Calculated properties

crystal & system & theory & remark & principal component of A(⁶⁷Zn) with the smallest absolute value [MHz] & intermediate-magnitude principal value of the ⁶⁷Zn hyperfine tensor [MHz] & zinc-67 hyperfine interaction along the principal axis of strongest coupling [MHz] \\
\hline
wurtzite OZn & N_O, charge +1, spin 1, about C1 symmetry, nucleus: Zn with 3 O at 1.93 to 1.96 Å and 1 N at 2.01 Å, 2.01 Å from the atom with the most spin, mean of 2 alike & HSE06 & this charge is never the stable one; the isotropic part lacks core polarization & -13.4 & -19.5 & -21.4 \\